DFT results

With GGA-PBEsol, we obtain for rhombohedral ZnInGaO₄ [R3m] (chemically ordered configuration) an In self-force constant along the softest principal axis of 9.7 eV/Å².